Simulation summary

When rhombohedral MnV6O7 (R-3, No. 148) is calculated with r2SCAN+U, the volume is 10.2 Å³ per atom.